amorphous Al66Ta25Ti9 oxide by r2SCAN+rVV10 (remark: a learned potential made the glass) => mass density (ρ) 4.883 g/cm^3, modulus of elasticity 140.600 GPa, mean number of nearest neighbours around a cation 5.028, mean nearest-neighbour bond distance 1.875 Å, formation energy -3.159 eV atom⁻¹
amorphous B57Ca18Si16Al9 oxide by r2SCAN+rVV10 (remark: a learned potential made the glass) => electronic dielectric constant 2.45, static permittivity εs 6.28
melt-quenched amorphous SnO2–Al2O3–In2O3–ZnO (52.6 mol% SnO2, 16.7 mol% Al2O3, 11.5 mol% In2O3, 19.2 mol% ZnO) by r2SCAN+rVV10 (remark: a learned potential made the glass; this method failed its lab check; its conductivities tend to be low) => κAF at 300 K 0.789 W/m·K, α(300 K) 0.316 mm²/s
melt-quenched amorphous O71.43Ta28.57, C_i, mean over sites by HSE06 (remark: this method missed its lab check; a learned potential made the glass) => vertical defect level above Ev, charge state -1 to 0 2.49 eV, energy separation from the vertical -1 → 0 level up to the conduction band edge 2.39 eV, vertical defect level above Ev, charge state -1 to -2 4.81 eV, energy separation from the vertical -1 → -2 level up to the conduction band edge 0.10 eV, vertical defect level above Ev, charge state -2 to -1 2.49 eV, energy separation from the vertical -2 → -1 level up to the conduction band edge 2.39 eV
melt-quenched amorphous TiO2–Nb2O5–SiO2 (76.6 mol% TiO2, 14.3 mol% Nb2O5, 9.1 mol% SiO2) by r2SCAN+rVV10 (remark: a learned potential made the glass; this method failed its lab check; its conductivities tend to be low) => harmonic (Allen-Feldman) thermal conductivity at 100 K 0.470 W/m·K, harmonic (Allen-Feldman) thermal conductivity at 150 K 0.677 W/m·K, harmonic (Allen-Feldman) thermal conductivity at 200 K 0.828 W/m·K, harmonic (Allen-Feldman) thermal conductivity at 250 K 0.938 W/m·K, harmonic (Allen-Feldman) thermal conductivity at 400 K 1.12 W/m·K, harmonic (Allen-Feldman) thermal conductivity at 500 K 1.18 W/m·K
melt-quenched amorphous Na22.22O55.56Si22.22, Fe_Si by HSE06 (remark: this method failed its lab check; a learned potential made the glass; HSE06 spreads holes too much in silica) => site-to-site spread (1σ) of the (+1/0) transition level above the valence band maximum 0.39 eV, site-to-site spread (1σ) of the (0/-1) transition level above the valence band maximum 0.57 eV, site-to-site spread (1σ) of the (-1/-2) transition level above the valence band maximum 0.33 eV
melt-quenched amorphous B2O3–P2O5–Al2O3–Li2O (52 mol% B2O3, 22 mol% P2O5, 18 mol% Al2O3, 8 mol% Li2O) by r2SCAN+rVV10 (remark: a learned potential made the glass) => site-averaged Al Born charge 2.82 e, site-averaged B Born charge 2.24 e, site-averaged Li Born charge 1.10 e, site-averaged O Born charge -1.53 e, site-averaged P Born charge 3.43 e
melt-quenched amorphous Si40Se36As24 by r2SCAN with HSE06's shift (remark: a learned potential made the glass) => optical constant n at 1550 nm 2.764